Computed values

Formula; Symmetry; Functional; Limiting solar efficiency of a film 100 nm thick [%]
cubic TaCuBa₂O₆; Fm3̄m; an independent-particle absorption spectrum (r2SCAN+U); 24.0